[HSE06 on r²SCAN+rVV10 geometries] P42/nmc-phase ZrO2 with 1.56% O-site vacancies left uncompensated, stress-free, Zr32O63 cell (remark: not checked against measurements): highest filled level relative to the polar Pca21 phase's (aligned at the anions) = 0.21 eV, lowest empty level relative to the polar Pca21 phase's (aligned at the anions) = 0.13 eV